Simulation summary

1. MnNb2S4 (space group P-3m1): r2SCAN+rVV10 shear modulus 43 GPa, Young's modulus 107 GPa
2. Ba$_2$RuO$_6$ (space group Fm$\bar{3}$m, cubic): r²SCAN density 5.78 g/cm³, energy above competing phases 127 meV/atom, cohesive energy 4.85 eV/atom
3. BaPb$_2$ (space group P$\bar{3}$m1, trigonal): r2SCAN+rVV10 calculated band gap 0.00 eV
4. Ba$_3$Sn$_4$Ge$_2$ (space group P3m1, trigonal): r²SCAN calculated band gap 0.00 eV
5. Sr$_2$Zr$_7$O$_{16}$ (space group R$\bar{3}$, rhombohedral): HSE net magnetic moment 0.00 μB per atom
6. LiYZrON$_2$ (space group P3m1, trigonal): HSE calculated band gap 3.02 eV
7. LaW2As5 (space group P-1): r2SCAN+rVV10 density 9.01 g/cm³, energy above competing phases 46 meV/atom, cohesive energy 5.04 eV/atom, states at Fermi level 0.13 per eV per atom
8. TiTaMn2 (space group Fm-3m): GGA-PBEsol volume 13.3 Å³ per atom
9. KCd$_2$MnO$_4$(OH)$_4$ (space group P$\bar{1}$, triclinic): HSE calculated band gap 1.48 eV
10. Hf$_2$NbO$_6$ (space group P2$_1$/c, monoclinic): HSE volume 11.3 Å³ per atom
11. Mg2Cd3S5 (space group C2/m): HSE calculated band gap 1.74 eV
12. Cs$_2$SrSnI$_6$ (space group P2$_1$/c, monoclinic): r2SCAN+rVV10 formation energy -1.49 eV per atom